At the r2SCAN on HSE06 geometries level, the La-Ta pair (La$_{Hf}$–Ta$_{Hf}$) in ferroelectric orthorhombic hafnia (charge +1, spin 1/2, about C1 symmetry) (remark: a lower, rearranged state exists; the electron may be partly the host's own) shows a net spin magnetization summed over all Hf sites of -0.02 electrons, a net spin magnetization summed over all La sites of 0.03 electrons, a net spin magnetization summed over all O sites of 0.99 electrons and a net spin magnetization summed over all Ta sites of 0.00 electrons.